We ran EAM (force field) on WNi$_{2}$ in Immm (at the lattice parameters of WPt$_{2}$) (remark: without LO-TO splitting) and found that its top zone-centre optical mode is 138 cm-1. We ran r²SCAN on FeAl in Pm$\bar{3}$m (remark: without LO-TO splitting) and found that its top zone-centre optical mode is 365 cm-1. We ran r²SCAN on GaSbO$_{4}$ in P2$_{1}$/c and found that its lowest zone-center optical phonon frequency (negative if imaginary) is 131.1 cm-1, its mean clamped-ion dielectric constant is 4.074 and its long-wavelength index of refraction (isotropic average) is 2.018. When GaBNP in P3m1 (under an applied pressure of 8 GPa) is calculated with HSE06, the theoretical E$_{g}$ is 1.63 eV. We ran PBEsol on BeZnS$_{2}$ in Pmn2$_{1}$ and found that its G$_{Hill}$ is 46.99 GPa, its modulus of elasticity (Hill average) is 119.4 GPa, its ΔE relative to I$\bar{4}$2d is 12.16 meV atom⁻¹, its Poisson's ratio (Voigt–Reuss–Hill average) is 0.270 and its v$_{L}$ (polycrystal) is 6.552 km/s. We ran PET-OMat-S (machine-learned potential) on Mo2Ru4AgAl in R-3m (-3.6% uniaxial strain along [0001], other dimensions held) and found that its E$_{strained}$ − E$_{unstrained}$ is 24.43 meV atom⁻¹ and its uniaxial stress (+ tensile, − compressive) is -15.81 GPa. When ordered Ge$_{0.5}$Si$_{2}$Sn$_{0.5}$C$_{2}$ in I$\bar{4}$ is calculated with PBEsol, the elastic modulus C$_{44}$ is 157.9 GPa, the Poisson's ratio (Voigt–Reuss–Hill average) is 0.200, the empirical Vickers hardness estimate is 18.44 GPa, the v$_{L}$ (polycrystal) is 8.530 km/s, the transverse sound velocity v$_{t}$ of the polycrystalline aggregate is 5.226 km/s and the θ$_{D}$^el is 729.4 K. We ran PBEsol on ordered Ca$_{5}$Mg$_{0.5}$Cd$_{0.5}$ in I4/mmm and found that its electronic DOS in a window of about ±0.4 eV centered on the Fermi energy is 1.058 states/eV per atom, its G$_{Hill}$ is 11.30 GPa, its modulus of elasticity (Hill average) is 28.66 GPa, its highest phonon frequency at q = 0 for the cell used in the calculation is 205.9 cm-1, its mixing enthalpy with respect to P4/mmm Ca$_{5}$Mg and P4/mmm Ca$_{5}$Cd is 2.375 meV atom⁻¹ and its Poisson's ratio (Voigt–Reuss–Hill average) is 0.268. We ran vdW-DF-cx on CsYIn$_{2}$Cl$_{6}$ in R3 (remark: doubtful: it relaxed to a cell whose proportions differ from the given one's by over 8%) and found that its volume per atom is 33.9 Å3/atom. We ran PET-OMAD-S (machine-learned potential) on Na$_{3}$SbSe$_{4}$ in I$\bar{4}$2m (remark: without LO-TO splitting) and found that its top zone-centre optical mode is 248 cm-1. When GdSeF in P4/nmm is calculated with SevenNet-l3i5+D3(BJ) (machine-learned potential), the bulk modulus B is 101 GPa. We ran rSCAN on zinc-blende AlP in F-43m (+2% uniaxial strain along [110]) and found that its E$_{strained}$ − E$_{unstrained}$ is 3.322 meV atom⁻¹ and its uniaxial stress (+ tensile, − compressive) is 2.635 GPa. When SnHf2SiO8 in C2/m is calculated with r²SCAN, the m$_{e}$* is 0.42 m_e. We ran r²SCAN on InPbI$_{2}$Br in Cm and found that its theoretical smallest direct gap is 1.898 eV. When BiPS$_{2}$I$_{2}$ in Pm (at the lattice parameters of BiPSe$_{2}$I$_{2}$) is calculated with rVV10, the lowest zone-center optical phonon frequency (negative if imaginary) is -234.4 cm-1. We ran HSE06 on LuSbO$_{4}$ in P2/c and found that its bulk modulus B is 150 GPa.